{"formula": "hexagonal NiRhCo₄", "sg": "No. 187", "xc": "PBEsol+SOC", "mean density of states in a window of roughly ±0.2 eV centred on E_F [states/eV per atom]": 1.043, "largest on-site spin moment [Bohr magnetons]": 1.702, "max. abs. orbital moment on a single atom [Bohr magnetons]": 0.076}
{"formula": "B20 MnSi", "case": "external pressure of 5 GPa", "expt.": "MnSi (B20, P213) at ambient pressure: ordered moment 0.4 μB (for Mn, approximate, helical ordered state)", "xc": "r²SCAN", "mean density of states in a window of roughly ±0.2 eV centred on E_F [states/eV per atom]": 0.313, "electron spin polarization in an energy window around E_F [%]": -27.79, "largest on-site spin moment [Bohr magnetons]": 2.205}
{"formula": "MnFeZrGe2", "sg": "I-4m2", "case": "at 6 GPa", "xc": "mTASK", "mean density of states in a window of roughly ±0.2 eV centred on E_F [states/eV per atom]": 0.355, "electron spin polarization in an energy window around E_F [%]": -23.33, "largest on-site spin moment [Bohr magnetons]": 3.434}
{"formula": "orthorhombic InAgAu₄", "sg": "No. 65", "xc": "SG4", "mean density of states in a window of roughly ±0.2 eV centred on E_F [states/eV per atom]": 0.281}